Simulation summary

[harmonic transition-state theory on r2SCAN+rVV10//rev-vdW-DF2] the reaction O2* → 2 O* on Rh(111) precovered with 9.9 O per nm², 1.01 nm² cell (remark: the same calculation in rev-vdW-DF2 missed its lab check on clean surfaces' barriers; the layer rearranges into a higher form than its reference, and a lower one may exist; the search may have missed a lower arrangement of the layer; the slab's lower magnetic state isn't used): log10 of the rate constant of the forward reaction in s⁻¹ at 200 °C = 6.4, log10 of the rate constant of the forward reaction in s⁻¹ at 300 °C = 7.5, log10 of the rate constant of the forward reaction in s⁻¹ at 400 °C = 8.3, 300 °C reverse rate constant per site at unit coverages, log10(k/s⁻¹) = -6.3
[harmonic transition-state theory on optB88-vdW//rev-vdW-DF2] the reaction MoO(C2H5)Cl2* → MoOCl2* + C2H5* on Mo(110) (remark: the same calculation in rev-vdW-DF2 missed its lab check on barriers; the saddle is mainly another motion than the bond's breaking; further bonds break past the saddle): log10 of the rate constant of the forward reaction in s⁻¹ at 200 °C = 9.0, log10 of the rate constant of the forward reaction in s⁻¹ at 300 °C = 9.6, log10 of the rate constant of the forward reaction in s⁻¹ at 400 °C = 10.0, 300 °C reverse rate constant per site at unit coverages, log10(k/s⁻¹) = 7.5
[harmonic transition-state theory on rev-vdW-DF2] reaction Ru(Me-amd)2* + O* → Ru(Me-amd)* + CH3NC(CH3)(O)NCH3* on Ru(10-15), Me-amd: N,N'-dimethylacetamidinate (remark: this method missed its lab check on barriers; the saddle is only one stage's, and another may be higher; the barrier may be too low, as DFT didn't follow the whole path; the barrier may be far too high, as the path may not begin at the reactant's lowest pose; DFT didn't follow the whole path): log10(kf/s⁻¹) at 200 °C, per site at unit coverages = -9.8, log10(kf/s⁻¹) at 300 °C, per site at unit coverages = -5.9, log10(kf/s⁻¹) at 400 °C, per site at unit coverages = -3.2, 300 °C reverse rate constant per site at unit coverages, log10(k/s⁻¹) = 3.9
[harmonic transition-state theory on RPBE//rev-vdW-DF2] CCCC_ads → CCC_ads + C_ads step on Si-terminated TiSi₂(111) with the C54 structure (remark: the surface itself rearranges): log10 of the rate constant of the forward reaction in s⁻¹ at 200 °C = 1.3, log10 of the rate constant of the forward reaction in s⁻¹ at 300 °C = 3.5, log10 of the rate constant of the forward reaction in s⁻¹ at 400 °C = 5.0, 300 °C reverse rate constant per site at unit coverages, log10(k/s⁻¹) = 0.7
[harmonic transition-state theory on r2SCAN+rVV10//rev-vdW-DF2] reaction Cu(hfac)* → Cu* + hfac* on Cu(111), hfac: hexafluoroacetylacetonate (remark: the same calculation in rev-vdW-DF2 missed its lab check on barriers): log10 of the rate constant of the forward reaction in s⁻¹ at 200 °C = 5.9, log10 of the rate constant of the forward reaction in s⁻¹ at 300 °C = 7.1, log10 of the rate constant of the forward reaction in s⁻¹ at 400 °C = 8.0, 300 °C reverse rate constant per site at unit coverages, log10(k/s⁻¹) = 11.4
[harmonic transition-state theory on RPBE//rev-vdW-DF2] the reaction CH2CH* → CH2* + CH* on Si-terminated Mo5Si3(110): log10 of the rate constant of the forward reaction in s⁻¹ at 200 °C = 3.3, log10 of the rate constant of the forward reaction in s⁻¹ at 300 °C = 5.0, log10 of the rate constant of the forward reaction in s⁻¹ at 400 °C = 6.2, 300 °C reverse rate constant per site at unit coverages, log10(k/s⁻¹) = 3.3
[harmonic transition-state theory on rev-vdW-DF2] the reaction Ni(CO)4* → Ni(CO)3* + CO* on Al/Ni-terminated NiAl(110) precovered with 4.3 CO per nm², 0.94 nm² cell (remark: this method missed its lab check on clean surfaces' barriers; an adsorbed state may be short-lived; it may split as it lands; may be too fast, as any rise to the separated fragments isn't counted): log10 of the rate constant of the forward reaction in s⁻¹ at 200 °C = 11.6, log10 of the rate constant of the forward reaction in s⁻¹ at 300 °C = 11.9, log10 of the rate constant of the forward reaction in s⁻¹ at 400 °C = 12.0
[harmonic transition-state theory on rev-vdW-DF2] the reaction Ir(cyclo[CH2CHCHCHCHCH])* → Ir* + cyclo[CH2CHCHCHCHCH]* on Ir(211) (remark: this method missed its lab check on barriers; a lower path, on which other bonds change too, may exist): log10 of the rate constant of the forward reaction in s⁻¹ at 200 °C = 3.9, log10 of the rate constant of the forward reaction in s⁻¹ at 300 °C = 5.4, log10 of the rate constant of the forward reaction in s⁻¹ at 400 °C = 6.6, 300 °C reverse rate constant per site at unit coverages, log10(k/s⁻¹) = 5.6
[harmonic transition-state theory on RPBE//rev-vdW-DF2] the reaction Rh(C2H5)Cl2* → Rh(C2H4)Cl2* + H* on Al/Rh-terminated RhAl(110): log10 of the rate constant of the forward reaction in s⁻¹ at 200 °C = 2.6, log10 of the rate constant of the forward reaction in s⁻¹ at 300 °C = 4.5, log10 of the rate constant of the forward reaction in s⁻¹ at 400 °C = 5.8, 300 °C reverse rate constant per site at unit coverages, log10(k/s⁻¹) = 3.7
[harmonic transition-state theory on r2SCAN+rVV10//rev-vdW-DF2] the reaction CH4* → CH3* + H* on Co(0001) (remark: the same calculation in rev-vdW-DF2 missed its lab check on barriers): log10 of the rate constant of the forward reaction in s⁻¹ at 200 °C = 2.3, log10 of the rate constant of the forward reaction in s⁻¹ at 300 °C = 3.8, log10 of the rate constant of the forward reaction in s⁻¹ at 400 °C = 4.9, 300 °C reverse rate constant per site at unit coverages, log10(k/s⁻¹) = 2.9, log₁₀ of the surface reaction probability per collision from the gas phase at 300 °C = -7.3